r²SCAN shifted to the HSE06 gap gives Sc2(TeO3)3 (space group P21/c) a long-wavelength index of refraction of 2.00, an electronic part of the relative permittivity (εel) of 3.99, a n at 589 nm of 2.05, a double refraction at long wavelengths of 0.061, a birefringence at 589 nm of 0.067 and an Abbe's number of 28.
r2SCAN gives Al3ZnY4 (space group P4/mmm) an Y 4d projected DOS at the Fermi level (states/eV per Y atom) of 0.60, a Zn 3d projected DOS at the Fermi level (states/eV per Zn atom) of 0.015 and an Al 3p projected DOS at the Fermi level (states/eV per Al atom) of 0.19.
r2SCAN gives Zr4FeNiAs2 (space group Pm) an average Bader charge of Zr of 1.43 e, an average Bader charge of Fe of -1.22 e, an average Bader charge of Ni of -1.38 e and an average Bader charge of As of -1.57 e.
r²SCAN with spin–orbit coupling predicts that RhCrCl6 (space group C2) has an orbital moment per Cr atom for M ∥ [0.30 0 1] of -0.017 μB, an orbital moment per Rh atom for M ∥ [0.30 0 1] of 0.006 μB, a Cr orbital magnetic moment (spin quantization axis along b) of -0.017 μB and a Rh orbital magnetic moment (spin quantization axis along b) of 0.000 μB.
r2SCAN predicts that Sr3Ga2Ge2 (space group Immm) (remark: metallic, and in good metals electrons carry most of the heat) has a bulk-to-shear modulus ratio of 1.31, a longitudinal acoustic velocity of 4.39 km s⁻¹, a sound velocity vT (shear mode) of 2.70 km s⁻¹, a mean sound velocity vm of 2.98 km s⁻¹, a Debye temp. of 295 K and a minimum phonon thermal conductivity of 0.60 W/m·K.
r2SCAN predicts that Ba2SrYO4 (space group P2/m) has a distance between the nearest yttrium and oxygen atoms of 2.33 angstrom, a distance between the nearest strontium and oxygen atoms of 2.54 angstrom and a distance between the nearest barium and oxygen atoms of 2.71 angstrom.
r²SCAN+rVV10 gives Bi2AuRb3 (space group C2/c) an atomic volume of 39 Å³/atom.
r2SCAN predicts that TiZnAs2O6 (space group Pm) has an average electron effective mass of 3.40 m₀.